Calculated properties

At the r2SCAN+rVV10 level, the band of the bend of OH bonded to Si (mixed with the Si-O stretch of OH bonded to Si; the 2nd highest in wavenumber of 3 such; one mode per cell) at the reacting site after the step O-H* + SiMe2(NMe2)2 → O-SiMe(NMe2)2* + CH4 on amorphous SiO2 with 4.1 OH per nm² (1.5 nm² cell) (remark: not checked against measurements; one small patch, and a learned potential made the glass; the product may have lower forms) shows an out-of-plane IR intensity per cell of 4.0 km/mol.
According to GGA-PBEsol, anion-substituted WZ GaN ([P] = 2.08% of anions) (stress: 0, cell: Ga48PN47, polarization switching: homogeneous, path: via layered hexagonal) (remark: the same calculation in r2SCAN+rVV10 missed its lab check; real films switch at far lower fields) has an intrinsic Ec from the steepest slope of the path (forward) of 37.8 MV/cm and a theoretical intrinsic coercivity from the steepest slope of the polarization-reversal path, backward of 37.8 MV/cm.
According to G0W0@ωB97X-D3(BJ)//ωB97X-D3(BJ), gaseous GeF(dmamp) (name: (1-dimethylamino-2-methyl-2-propoxo)fluorogermanium) (remark: not checked against measurements) has a binding energy of occupied level 28, counted from the highest, with levels of like energy grouped of 30.3 eV and a binding energy of occupied level 29, counted from the highest, with levels of like energy grouped of 34.1 eV.
At the RPBE//r2SCAN+rVV10 level, the ligand transfer O* + GeF4 → O-GeF3* + F*, which hands F to a top Hf atom (originally bonded to 6 O) on HfO2(-111) (monoclinic phase, bare surface) (lateral cell area of 1.31 nm²) (remark: not checked against measurements) shows an adsorption energy E_ads prior to reaction, with negative values for exothermic adsorption of -0.80 eV and an energy change from the separated reactants to the product of -1.13 eV.
According to optB88-vdW//rev-vdW-DF2, the reaction CH3OH* → CH3* + OH* on Mo(110) precovered with 2.3 (Cp) per nm² (simulation cell of 1.75 nm² in the surface plane) (remark: not checked against measurements) has a reaction energy relative to isolated adsorbed species, without coadsorbate interactions of -1.87 eV.
At the RPBE//rev-vdW-DF2 level, SiH2CH3 on the Si-terminated (10-12) surface of TaSi2 precovered with 9.2 Cl/nm² (simulation cell of 1.53 nm² in the surface plane) (remark: the same calculation in rev-vdW-DF2 missed its lab check on clean surfaces; the surface itself rearranges; the layer rearranges into a higher form than its reference, and a lower one may exist; an adsorbed state may be short-lived; the layer has a lower arrangement that the search missed; may include a further rebuilding of the surface; the layer is metastable) shows a formation energy taking CH4(g), SiH4(g) and H2(g) as reference states of 1.80 eV and a ΔE_ads relative to the clean surface (positive = weaker adsorption) of 1.84 eV.
According to rev-vdW-DF2, AlClI3 on the (101) face of Al/Cu-terminated θ-CuAl2 (remark: this method missed its lab check; some starts fell apart, so it may be short-lived) has a formation energy ΔEf with respect to solid aluminum and gaseous HCl, HI and H2 of -5.57 eV.
At the PBE0-D3(BJ)//ωB97X-D3(BJ) level, the gas-phase dissociative ionization e⁻ + LaH(iPr)2 → LaH(iPr) + iPr⁺ + 2 e⁻ (remark: not checked against measurements) shows a minimum energy thermochemically required for the reaction at 0 K of 9.78 eV.
According to r2SCAN on HSE06 geometries, Ag on Zn's site next to interstitial H in wurtzite ZnO (P63mc) (charge +1, spin 1/2, about Cs symmetry, nucleus: O with 4 Zn at 1.99 to 2.00 Å, 2.99 Å from the atom with the most spin) (remark: sensitive to the k-mesh) has an electric quadrupole interaction constant eQV_zz/h of O-17 of -0.68 MHz and a Voronoi spin population of the atom of 0.009 electrons.
At the DD-RSH-CAM level, the Ba_Ta defect in anosovite-type Ta3N5 (substitutional on Wyckoff letter c (multiplicity 4), nitrogen coordination number 6, mean neighbour distance 2.08 Å) (remark: a further charge may be stable) shows a highest thermodynamically stable charge state of 1 e and a lowest stable net charge of -3 e.
According to r2SCAN+rVV10, polar Pca2₁ Hf0.5Zr0.5O2 with cation-site Sc and anion-site H fractions of 3.12% and 1.56% respectively (zero external stress, random alloy modelled by one Zr16Hf15ScO63H SQS) has an average Born effective charge of Sc of 3.90 e, an average Born effective charge of Hf of 5.24 e, an average Born effective charge of Zr of 5.32 e, an average Born effective charge of O of -2.64 e and an average Born effective charge of H of -0.98 e.
At the RPBE on r2SCAN geometries level, Cd migration by the vacancy mechanism in TaN (P-62m) (on Ta's site, paired with a vacancy of Ta, rich limits set by the pure elements or spontaneous vacancies, ignoring other compounds) (remark: the same calculation in r2SCAN missed its lab check; may not be converged with the cell's size; diffusion in real samples may be far faster) shows an Ea for diffusion, equilibrium cv, Ta-rich of 6.39 eV and an Ea for diffusion, equilibrium cv, N-rich of 4.42 eV.
According to harmonic transition-state theory on optB88-vdW//rev-vdW-DF2, c-C5H5(a) → c-[CCHCHCHCH](a) + H(a) on Mo5Si3(110) (Si-terminated) (remark: the same calculation in rev-vdW-DF2 missed its lab check on barriers) has a log10 kf(200 °C) in s⁻¹ of 6.2, a log10 kf(300 °C) in s⁻¹ of 7.4, a log10 kf(400 °C) in s⁻¹ of 8.3 and a log10 of the backward rate constant in site⁻¹ s⁻¹ at 300 °C and unit coverages of 3.7.
According to HSE06 on r2SCAN geometries, an O atom (bonded to 2 Ga and 2 Zn; to 2 Ga and 1 Zn without the defect; 3.15 Å from the defect) at an O vacancy holding two H (charge +2; as one H on metal and a hydroxyl; the missing O was bonded to 2 Ga and 1 Zn; nearest metals Ga at 1.9 Å, Ga at 1.9 Å, Ga at 3.5 Å, Zn at 3.8 Å and Ga at 3.8 Å) in a-Ga-Zn-O (cation ratio Ga:Zn = 1:1) (remark: such values missed their lab check; a learned potential made the glass; includes a lasting rearrangement of the glass) has a ¹⁷O quadrupole coupling constant (C_Q) of 4.71 MHz.
At the RPBE//rev-vdW-DF2 level, the reaction Al(C2H5)2(EtCp)* → Al(C2H5)2* + (EtCp)* on Al-terminated NiAl(100) (remark: an adsorbate's ring lies on the surface, and has nearly left its metal) shows an activation barrier relative to the adsorbed reactant of 0.60 eV.
At the rev-vdW-DF2//r2SCAN+rVV10 level, the etch step (*Si)SiCl3 + *Si-Cl → *Si-*Si + SiCl4(g), where the two that stay were already bonded before the step (SiCl4 leaving, with a neighbour's Cl; once the site has reacted with 2 Cl2; Ge in place of one of the site's Si neighbours) on Si(100)-(2×1):Cl with one Cl on each dimer atom (lateral cell area of 1.18 nm²) (remark: r2SCAN+rVV10 missed its lab check on desorption; a ligand bridges two atoms, which the equation doesn't show; includes the strain of a crowded layer; other bonds change too) shows an energy of reaction with the products at infinite separation of -0.89 eV.
At the HISS level, H interstitial in amorphous In-Ga-Zn-O (In:Ga:Zn = 2:2:1) (number of atoms: 168, sample index: 2, Fermi level: CBM, reference: ½H2) (remark: a learned potential made the glass; the activation energy is too high, to judge by measurements) shows a combined formation (lowest) and long-range migration energy, E_f + Eb, in the +1 charge state of 0.63 eV.
At the r2SCAN ΔSCF on r2SCAN+rVV10 geometries level, an N atom (in NH4, which has no bond to the surface; bonded to 4 H; donating 3 H bonds to O) of reacted NH3 (turned into NH4 (with H from the slab, with no bond to the surface)) on AlN(0001) with 0.75 ML OH and 0.25 ML H2O together capping every top Al atom (1.00 nm⁻² coverage) (remark: its lab check passed, but had no case like this; the slab has an unscreened polarization field; the surface is metastable, as it has a lower form; other products may be lower) shows a core-hole screening contribution to the N 1s BE shift relative to the substrate signal of 1.94 eV.
At the CCSD(T) with measured sublimation enthalpies and rev-vdW-DF2's formation energy of the solid level, the reaction TiCpCl3(g) + 5 Al(C2H5)3(g) → Al3Ti(s) + AlCp(g) + AlCl3(g) + 15 C2H4(g) + 15/2 H2(g) shows an enthalpy of reaction at 298 K of 11.97 eV.
According to r2SCAN molecular dynamics, the recoil ejection of O from the surface of initially bare TiN(100), with N replaced by O at 1.4 per nm² (single trajectory, O bonded to 5 Ti atoms of the slab and 0.14 Å lower than the highest atom, given 8.929 eV of kinetic energy along the outward normal, 0.71 nm² supercell, T = 0 K) has a restoring force F acting on the recoiling O atom at 5.25 fs of 1.72 eV/Å, a restoring force F acting on the recoiling O atom at 10.77 fs of 2.87 eV/Å, a restoring force F acting on the recoiling O atom at 15.81 fs of 3.53 eV/Å, a restoring force F acting on the recoiling O atom at 22.83 fs of 3.57 eV/Å, a restoring force F acting on the recoiling O atom at 31.69 fs of 2.27 eV/Å and a restoring force F acting on the recoiling O atom at 41.08 fs of 1.42 eV/Å.
According to r2SCAN+rVV10, monolayer CuBiP2Se6 in the CuInP2S6 structure (uniform polarization reversal at fixed lattice, starting with the dipole pointing up, s is the path length over all atoms) (remark: not checked against measurements) has an electrostatic potential jump across the slab at s = 0.33 Å, top minus bottom vacuum of 0.28 V, an electrostatic potential jump across the slab at s = 0.71 Å, top minus bottom vacuum of 0.23 V, an electrostatic potential jump across the slab at s = 1.01 Å, top minus bottom vacuum of 0.17 V, an electrostatic potential jump across the slab at s = 1.29 Å, top minus bottom vacuum of 0.13 V, an electrostatic potential jump across the slab at s = 1.79 Å, top minus bottom vacuum of 0.05 V and an electrostatic potential jump across the slab at s = 2.13 Å, top minus bottom vacuum of 0.00 V.
According to GGA-PBEsol, interstitial H at the 1/2⟨111⟩ 71° mixed dislocation in Ta (Im-3m) (Burgers vector 1/2⟨111⟩, line along ⟨111⟩, glide plane (110), one defect per 8.5 Å of line) has a dNN(H) at the dislocation core of 1.97 angstrom, a Löwdin charge on H at the dislocation core of -0.12 e, a lowest-energy site to core center distance of 2.3 angstrom and a percentage excess in Voronoi volume at its preferred site in the pristine core of 5.6 %.
At the ωB97M-V/SMD//B3LYP-D4 with no outer waters level, the aqueous conversion of [Mn(H3SiO4)(OH)(H2O)4] (octahedral, sextet, ligand bound by 1 O, protonated at O ×3) to [Mn(H3SiO4)(OH)(H2O)3] (trigonal bipyramidal, sextet, ligand bound by 1 O, protonated at O ×3) (balanced by liquid water; ligand, in any protonation state: silicate) (remark: not checked against measurements) shows a standard ΔG at 25 °C of 1.0 kJ mol⁻¹.
According to r²SCAN, Os on Si's site in 4H-SiC (P63mc) (4H polytype, charge 0, on the Si site with 4 C at 1.89 to 1.90 Å) (remark: such values missed their lab check) has a carbon 1s initial-state core-level shift (CLS) in binding energy with respect to the pristine crystal, for the one atom with the lower value among 2 inequivalent types 2.0 Å from the center of the defect of 0.20 eV and a mean C 1s BE shift vs. defect-free bulk in the initial-state approximation (3 atoms 2.0 Å from the defect centre, higher-valued of 2 groups at this distance) of 0.36 eV.
At the LAK on r2SCAN geometries level, an O atom (bonded to 1 In and 2 Ga; 2.78 Å from the defect) at an O vacancy holding one H (charge -1; as H on metal; the missing O was bonded to 1 In and 2 Ga; nearest metals Ga at 1.7 Å, In at 1.8 Å, Ga at 2.2 Å, Ga at 3.2 Å and Ga at 3.3 Å) in a-In-Ga-O (cation ratio In:Ga = 1:5) (remark: such values missed their lab check; a learned potential made the glass; metals trap two of the electrons, and in HSE06 such forms are almost never as stable as charge +1) shows a ¹⁷O quadrupole coupling constant (C_Q) of 5.65 MHz.
According to r²SCAN, Rh interstitial in a-TiSi2O6 (total cell charge -1, mean over cells of the lowest-energy site) (remark: a learned potential made the glass) has a Rh Bader charge of -0.04 e and a net spin moment of 0.0 Bohr magnetons.
According to r2SCAN ΔSCF, a Zn atom (neighbours O at 1.92, 2.01 and 2.02 Å; H at 1.60 Å; nearest metal Zn at 2.80 Å; 1.6 Å from the defect) at interstitial H (charge -1; as H on metal; nearest metals Zn at 1.6 Å, Zn at 1.7 Å, Ga at 2.7 Å, Zn at 3.0 Å and Ga at 3.5 Å) in a-Ga-Zn-O (cation ratio Ga:Zn = 1:2) (remark: not checked against measurements; a learned potential made the glass; usually not the lowest form at this charge; includes a lasting rearrangement of the glass; without the cell's charged background, about 0.2 eV higher per unit of positive charge) has a Zn 2p core-level binding energy shift relative to the Zn average in the defect-free film of 0.20 eV.
At the optB86b-vdW on r2SCAN geometries level, In migration by the vacancy mechanism in Ti2AlC (P63/mmc) (on Al's site, paired with a vacancy of Al) (remark: the same calculation in r2SCAN missed its lab check) shows an activation energy of diffusion at a fixed vacancy concentration of 0.70 eV.
At the HSE level, Hf on Si's site near the interface of orthorhombic Hf0.5Zr0.5O2(100) on amorphous SiO2 (2.1 Å into the amorphous SiO2 from interface 2, at a site bonded to 4 O) (remark: one site in one model; includes a wider rearrangement of the stack; involves a charge at which the stack's own anions bond to each other; not converged with the cell's size; its depth differs with its charge; this method missed its lab check) shows an effective correlation energy U (negative for negative-U behavior), charge state +3 of -0.42 eV, an effective correlation energy U (negative for negative-U behavior), charge state +2 of 0.59 eV and an effective correlation energy U (negative for negative-U behavior), charge state +1 of -0.17 eV.
At the PBEsol on HSE06 geometries level, N on O's site next to a vacancy of Y in cubic Y2O3 (Ia-3) (charge +1, spin 1/2, on the Y site with 6 O at a mean 2.28 Å, about C1 symmetry) shows a net spin magnetization summed over all N sites of 0.58 electrons, a net spin magnetization summed over all O sites of 0.37 electrons and a net spin magnetization summed over all Y sites of 0.05 electrons.
At the r2SCAN+rVV10//rev-vdW-DF2 level, SiH2CH3 adsorbed on Si-terminated CoSi2(111) precovered with 9.9 Cl per nm² (1.12 nm² cell) (remark: the same calculation in rev-vdW-DF2 missed its lab check on clean surfaces; the surface itself rearranges; the layer rearranges into a higher form than its reference, and a lower one may exist; an adsorbed state may be short-lived; the layer has a lower arrangement that the search missed; may include a further rebuilding of the surface) shows a formation energy taking CH4(g), SiH4(g) and H2(g) as reference states of 1.68 eV and a ΔE_ads relative to the clean surface (positive = weaker adsorption) of 2.43 eV.
According to LAK on r2SCAN geometries, Zn2SnO4 (P4122) with F on 6.25% of the O sites (3.1×10²¹ cm⁻³) (periodic array of neutral dopants, site beside 3 Zn and 1 Sn, at the undoped r2SCAN lattice, site symmetry 1, no spin-orbit coupling) (remark: not checked against measurements; another form is close in energy, and other methods may prefer it) has a no. of mobile electrons per dopant atom of 1.